DFT results

1. Li₂(N₃)Cl (C222): DFT-PBE theoretical E_gap 4.68 eV
2. LuCoIn₅ (P4/mmm): DFT-r2SCAN theoretical E_gap 0.00 eV
3. Zr₆OsPd₂ (P6̄2m): DFT-PBEsol theoretical E_gap 0.00 eV
4. TiZn (Fd3̄m): DFT-r2SCAN theoretical E_gap 0.00 eV